First-principles data

formula  space group  case  functional  remark  bulk elastic modulus [GPa]
AuInPdZr  F4̄3m, cubic  -  optB88-vdW  -  138
BrO₆SrTl  P312, trigonal  -  optB88-vdW  -  77
Hf₈PtRu₃  P4/mmm, tetragonal  -  PET-OMat-S (machine-learned potential)  -  151
YCo2Mg3  P6/mmm  -  DFT (PBEsol)  -  72
CO₈Si₃  C2, monoclinic  -  SevenNet-0+D3(BJ) (machine-learned potential)  -  54
CoCuScSn  F4̄3m, cubic  -  DFT (r2SCAN)  -  134
MoNi2Si2  I4/mmm  -  DFT (PBEsol)  -  220
HfPdAuAl  F-43m  -  MACE-MPA-0 (machine-learned potential)  -  145
KMgRbSnTe₄  P4₂22, tetragonal  -  MACE-MPA-0 (machine-learned potential)  -  18
AlAu₂InTi₂  P4̄m2, tetragonal  -  DFT (LDA)  -  136
AgTa₃  Pm3̄n, cubic  -  DFT (PBEsol)  -  201
Mo₃Ta  Fm3̄m, cubic  -  DFT (r2SCAN)  -  258
I₆NbRb₂  Fm3̄m, cubic  -  DFT (PBEsol)  -  13
Al₅As₂BNP₃  Pm, monoclinic  -  DFT (r2SCAN)  -  98
C₄H₆N₂Te₂Ge  Pmmn, orthorhombic  -  rVV10  doubtful: it relaxed to a cell whose proportions differ from the given one's by over 8%  9
MoRu₈  I4/mmm, tetragonal  -  GFN1-xTB (tight binding)  -  186
Pd₂Sn₃  P6₃/mmc, hexagonal  -  DFT (PBEsol)  -  103
B5NPAs3  Imm2  -  MACE-MPA-0 (machine-learned potential)  -  154
AgCuNiSn  Pmmm, orthorhombic  -  PET-OMat-S (machine-learned potential)  -  113
AuRhS₂  P2/c, monoclinic  cell parameters taken from AuCoS₂  DFT (PBEsol)  -  192
Ca₆GeO₂Si  P4/mmm, tetragonal  -  DFT (r2SCAN)  -  65
Y2Pb  P4/nmm  on the lattice of Y2Sb  hybrid DFT (HSE06)  -  72
cesium hexafluorobromate  R3̄m, rhombohedral  -  DFT (PBEsol)  -  11
PtW₃  Pm3̄n, cubic  cell parameters taken from Nb₃Pt  DFT (PBEsol)  -  219